{"formula": "AlFeP2S6", "case": "sheet", "xc": "MACE-MPA-0 (machine-learned potential)", "remark": "doubtful: the cell and its end members may not have kept one structure", "enthalpy of mixing from the two-dimensional end members FePS3 and AlPS3 of the same structure type [meV atom⁻¹]": -16.04}